* non-crystalline InGaZnO4 formed by cooling at 3 kelvin per picosecond, Ga atom (bonded to 4 O at 1.79 to 1.89 Å), defect-free, quenched sample 5: DFT (r2SCAN) (remark: such values missed their lab check; a learned potential made the glass) ⁷¹Ga quadrupole coupling constant (C_Q) -20.1 MHz, electric-field-gradient (EFG) asymmetry η 0.88